Simulation summary

Within r²SCAN, Sn substituting on the Si site at the (211) twin interface in C11b-type WSi2 (1 solute atom per 0.85 nm²) (remark: not checked against measurements) is found to have a ΔW_sep per solute atom (Rice-Wang), as-cleaved solute site, negative for embrittlement of -0.50 eV, a ΔW_sep (solute at its as-cleaved surface site) of -0.09 J/m² and an E_seg^FS (substitutional in bulk WSi2 → as-cleaved surface site, negative = bound) of -1.65 eV. Mg on Al's site next to Zn on Al's site in α-Al2O3 in R-3c (charge +1, spin 3/2, about C1 symmetry, nucleus: Zn with 5 O at 1.90 to 2.07 Å, part of the defect, 5.62 Å from the atom with the most spin) was studied in DD-PBE0 on HSE06 geometries, where its ⁶⁷Zn electric quadrupole coupling e²qQ/h equals -18.8 MHz and its N↑ − N↓ in the atom's Voronoi cell equals 0.137 electrons. An O atom (bonded to 3 Ga; 2.39 Å from the defect) at an O vacancy (charge 0; the missing O was bonded to 4 Ga; nearest metals Ga at 1.2 Å, Ga at 1.7 Å, Ga at 2.2 Å, Ga at 2.5 Å and Ga at 3.5 Å) in amorphous-phase Ga2O3 was studied in r²SCAN (remark: not checked against measurements; a learned potential made the glass; with the core hole its sign may differ), where its initial-state ΔBE(O 1s) vs. the O mean in the defect-free film equals -0.19 eV and its initial-state O 1s core-level binding energy shift relative to the same atom in the defect-free structure equals 0.31 eV. Within LC-ωPBE-D3(BJ)/SMD//B3LYP-D4, the aqueous oxidation of the Si-As bond of SiF3-AsH2 (a cluster model of arsenic-doped silicon) by HO2⁻ (3 additional explicit water molecules, 1 M etchant, stepwise oxidation, alternative to the lowest pathway found) (remark: this method missed its lab check; rough, as a constrained structure stands in for a saddle) is found to have an activation free energy at 25 °C (largest rise from the reactants or any earlier minimum) of 83.3 kJ/mol. Mg on Si's site next to interstitial C in 4H-SiC in P63mc (on the quasi-cubic site of Si, net spin 1 μB at charge +1 and 0 μB at charge 0, in a metastable form at charge 0) was studied in HSE (remark: it has rearranged away from the named sites), where its (+/0) thermodynamic transition level above the valence band edge equals 1.16 eV and its (+/0) thermodynamic transition level below the conduction band edge equals 1.99 eV. Within r²SCAN on HSE06 geometries, vanadium at the Al position in wurtzite aluminium nitride in P63mc (charge +1, spin 1/2, about Cs symmetry, nucleus: V with 4 N at 1.87 to 1.91 Å, part of the defect and with the most spin) (remark: sensitive to the k-mesh) is found to have a N↑ − N↓ in the atom's Voronoi cell of 0.954 electrons. An O atom (bonded to 4 In; 3.97 Å from the defect) at interstitial H (charge +1; as a hydroxyl; nearest metals In at 2.5 Å, In at 2.7 Å, In at 2.7 Å, In at 2.8 Å and In at 2.9 Å) in non-crystalline In-Ga oxide of metal composition In:Ga = 2:1 was studied in r²SCAN (remark: such values missed their lab check; a learned potential made the glass), where its C_Q(¹⁷O) equals 2.73 MHz and its quadrupolar asymmetry parameter ηQ equals 0.55. Within ωB97M-V/SMD//B3LYP-D4, the second transition state in the aqueous cleavage of the Ge-O bond of Ge(GeH3)(OH)2-OGeH3 (a cluster model of germanium's native oxide) by HF with H3O⁺ (3 further explicit waters, etchant at 1 mol/L, its parts already together, associative path; at this point: H transfer) is found to have a Wiberg bond order (WBO) of the germanium–oxygen bond to the leaving group of 0.29, an IAO-derived charge of the germanium center of 1.36 e and a leaving-oxygen IAO charge of -0.81 e.